| Crystal | Space group | Case | Theory | Specific surface energy [J/m²] |
|---|---|---|---|---|
| 1H-AlCaSi(11-20) | P-6m2, No. 187 | 16.8 Å slab | MACE-MPA-0 (machine-learned potential) | 0.96 |